First-principles data

interstitial B in a stack of amorphous HfO2 between TiN(001) electrodes with 5.2 extra O per nm² (2.4 Å from the electrode's outer plane at interface 1, 8.6×10¹³ per cm²) was studied in LAK (remark: one site in one model; includes a wider rearrangement of the stack; another form of the defect shifts it differently; only its sign was checked against measurements), where its electron barrier shift (positive for an increase in effective work function) equals -0.04 eV.